BiCdCs2H [P2_1/m] by r²SCAN+rVV10 => cell volume per atom 39 Å³ per atom
GaPSe4 [C2/c] by r²SCAN+rVV10 => C46 -0.1 GPa
Hf5Ru6In [Immm] by r2SCAN => bare conduction-electron plasma energy Ep 3.69 eV, minimum unscreened plasma energy over polarizations 3.52 eV, lowest plasmon energy 15.06 eV, total solar absorptance of an opaque surface 49 %, visible transmittance T_vis at a film thickness of 10 nm 22 %, bandwidth of hyperbolic dispersion 0.00 eV
Mn3O2F4 [P-1] by r²SCAN+U => formation energy per atom -2.5 eV per atom